Simulation summary

Within HSE06 hybrid DFT, a defect pair of substitutional Pt and substitutional C in diamond cubic silicon (charge -1, spin 1/2, about Cs symmetry, nucleus: Si with 4 Si at 2.35 to 2.37 Å, 6.02 Å from the atom with the most spin, mean of 2 alike) is found to have a Voronoi spin population of the atom of 0.029 electrons, an atomic s spin population ρs (PAW sphere) of 0.004 electrons, a PAW-sphere p spin population of the atom of 0.011 electrons and a d-projected spin magnetization within the atom's PAW sphere of 0.001 electrons.

Within r2SCAN on HSE06 geometries, N at an interstitial site in 3C-silicon carbide [F4̄3m, no. 216] (3C polytype, charge 0, spin 1/2, about C2v symmetry, nucleus: Si with 4 C at 1.88 to 1.89 Å, 3.1 Å from the atom with the most spin, mean of 2 alike) is found to have a Voronoi spin population of the atom of 0.001 electrons.

A vacancy on the O sublattice in ferroelectric orthorhombic hafnium oxide (charge +1, spin 1/2, on the O site with 3 Hf at a mean 2.10 Å, about C1 symmetry, nucleus: Hf with 6 O at 2.03 to 2.18 Å, 3.9 Å from the atom with the most spin) was studied in PBEsol on HSE06 geometries (remark: the electron may be partly the host's own), where its Voronoi spin population of the atom equals 0.180 electrons.

A defect pair of O at an interstitial site and Si-site Ge in beta-silicon nitride (charge -1, spin 1/2, about C1 symmetry, nucleus: Si with 4 N at 1.71 to 1.74 Å, 2.84 Å from the atom with the most spin) was studied in DD-PBE0 on HSE06 geometries (remark: this charge is never the stable one), where its Voronoi spin population of the atom equals -0.001 electrons.